Compound	Symmetry	Case	Theory	Remark	Result
RuN2	Pnnm	(100) surface, 4.1 Å film	TM	-	workfunction 4.76 eV
monoclinic wolframite scandium orthoniobate	-	Bi incorporated on the Nb sublattice, substitution level 1/4	MACE-MPA-0 (machine-learned potential)	-	substitution energy 6.51 eV
Ca2Pt2Pd2P3	I-4m2, no. 119	neutral antisite Ca on the Pt sublattice, supercell of 36 atoms	OFR2	-	electronic DOS in a window of about ±0.4 eV centered on the Fermi energy 0.364 states/eV per atom
(11-20)-oriented TaNbW4 surface	P-3m1, no. 164	t_film = 9.0 Å	DFT (LDA)	doubtful: it includes the strain energy of another functional's geometry	surface energy γ 3.52 J m⁻²
ilmenite-type MgGeO3	R-3	Mo substituting for Mg, 1 in 8	EV93	-	total spin magnetic moment of the cell 2.074 μ_B; largest single-site spin moment (m_max) 1.851 μ_B
Y2CoS	P21/m, no. 11	-	hybrid DFT (HSE06)	-	total magnetic moment per atom 0.20 Bohr magnetons per atom
SrPdAuSn2	Cmme, no. 67	Bi incorporated on the Sn sublattice (4-fold site), substitution level 1/12	DFT (r2SCAN)	-	a 6.691 Å; lattice constant b 6.689 Å; unit-cell edge length c 10.87 Å; ⟨d⟩ from the doped site to its 4 NNs 2.804 Å; relative change in volume per atom 1.093 %
(100)-oriented Na2PtSe2 surface	Cmc21, no. 36	t_film = 3.7 Å	DFT (r2SCAN)	-	electron affinity 3.01 eV
Ti3ZnAl2	P4/mmm, no. 123	Si incorporated on the Al sublattice, substitution level 1/18	DFT (LDA)	doubtful: it includes the strain energy of another functional's geometry	substitution energy -0.43 eV
lithium aluminum diselenide (LiAlSe2)	I-42d, no. 122	neutral Se vacancy, 32-atom supercell, elemental reference states	rSCAN	doubtful: it includes the strain energy of another functional's geometry	E_form 3.66 eV
Ti4Ni3PtGe4	P-43m, no. 215	-	DFT (r2SCAN)	-	K0 161 GPa
AuAg4	R-3m	(10-11) surface, 9.9 Å film	DFT-PBEsol	-	surface energy γ 1.16 J m⁻²
Hf2TiO6	P42/mnm	(001) surface, 18.7 Å film	HISS	-	ionisation energy 6.18 eV
Ba2Zn3In2	C2/m, no. 12	-	DFT (r2SCAN)	-	electronic DOS in a window of about ±0.4 eV centered on the Fermi energy 0.671 states/eV per atom
(110)-oriented Y2PdGe surface	P21/m, no. 11	t_film = 10.0 Å	r2SCAN+SOC	-	electronic DOS in a window of about ±0.2 eV centered on the Fermi energy 0.742 states/eV per atom
AuSn4Sb	C2/c	(001) surface, 5.9 Å film	DFT (r2SCAN)	-	workfunction 4.34 eV
Sr3Fe2CoO9	P-3m1, no. 164	K incorporated on the Sr sublattice (site 2 of 2), substitution level 1/9	DFT (r2SCAN)	doubtful: the cells may differ in a second way, such as a distortion that only some of them made, so their differences needn't come from the stated change	electronic DOS in a window of about ±0.4 eV centered on the Fermi energy 0.207 states/eV per atom; spin polarization near EF -15.22 %; total spin magnetic moment of the cell 31.86 μ_B; largest single-site spin moment (m_max) 3.373 μ_B
strontium mononitride (SrN)	C2/m, no. 12	-	hybrid DFT (HSE06)	doubtful: it includes the strain energy of another functional's geometry	enthalpy of formation -0.42 eV/atom
BaSn2O3	Cmcm, no. 63	-	hybrid DFT (HSE06)	-	volume per atom 20.9 Å3/atom
(11-20)-oriented TiTaCN surface	R3m, no. 160	t_film = 9.2 Å	DFT-PBEsol	doubtful	electronic DOS in a window of about ±0.2 eV centered on the Fermi energy 0.311 states/eV per atom
Al2Si2S3O3	P1, no. 1	-	DFT (LDA)	doubtful: the cell and its end members may not have kept one structure	formation energy referenced to the P-31m phases of AlSiO3 and AlSiS3 96.52 meV/atom
HfZr2TiSe8	P3m1, no. 156	Cl incorporated on the Se sublattice (site 7 of 8), substitution level 1/32	r2SCAN+D3(BJ)	-	substitution energy -0.42 eV
Mg3Zn4Se7	R3m	-	DFT-PBEsol	-	elastic constant C13 35.78 GPa; elastic constant C33 101.0 GPa; elastic constant C44 15.99 GPa; Poisson's ratio (Voigt–Reuss–Hill average) 0.336
Zr4SnPN2	P-6m2	-	DFT-PBEsol	without LO-TO splitting	top zone-centre optical mode 506 cm⁻¹